We ran B3LYP-D4/C-PCM on the third transition state in the aqueous cleavage of the Ge-O bond of Ge(OH)-OGeOH (a cluster model of GeO) by HF (3 further explicit waters, etchant at 1 mol/L, associative path; at this point: H transfer) and found that its Ge-O distance (bond to the leaving group) is 1.953 Å and its magnitude of the imaginary frequency is 572 cm-1. We ran B3LYP-D4/C-PCM on TS1 (Ge(OH)$_{3}$-OGe(OH)$_{3}$ + H$_{3}$PO$_{4}$, Ge–O cleavage, GeO$_{2}$ cluster model, aq.) (4 further explicit waters, etchant at 1 mol/L, associative path; at this point: Ge-O forms) and found that its Ge-O distance (bond to the leaving group) is 1.804 Å, its magnitude of the imaginary frequency is 85 cm-1, its Ge-O distance (forming bond) is 2.347 Å and its angle between the forming bond and the bond to the leaving group is 83 degrees. We ran B3LYP-D4/C-PCM on the first transition state in the aqueous cleavage of the Ge-O bond of GeH3-OH by acid hydrolysis with H3O⁺ (3 further explicit waters, etchant at 1 mol/L, associative path; at this point: Ge-O forms and H transfer) and found that its Ge-O distance (bond to the leaving group) is 1.930 Å, its magnitude of the imaginary frequency is 300 cm-1, its Ge-O distance (forming bond) is 2.532 Å and its angle between the forming bond and the bond to the leaving group is 179 degrees.